Task: estimate the DFT (PBEsol) result for Cd2ZnS2Se [P3m1] (at 1.5 GPa).
Answer: lattice constant a 4.013 Å, lattice constant c 10.01 Å, density 5.153 g/cm³, mean distance to the nearest neighbour 2.442 Å, shortest distance from Zn to its first shell of neighbours 2.400 Å and longest distance from Zn to its first shell of neighbours 2.415 Å

Q: What does hybrid DFT (HSE06) give for Rb₃TaSeTe₃ [R3m] (using the K₃TaSeTe₃ cell parameters)?
A: The calculated band gap is 2.04 eV.